{"formula": "V_O + H + F complex near the a-Al2O3/a-SiO2 interface", "case": "1.2 Å into the amorphous Al2O3 from interface 1", "xc": "r²SCAN", "remark": "one site in one model; shallow levels aren't counted; includes a wider rearrangement of the stack", "stable charge with the Fermi level at the VBM of amorphous Al2O3 [e]": 2, "stable charge with the Fermi level at the CBM of amorphous Al2O3 [e]": 0.00}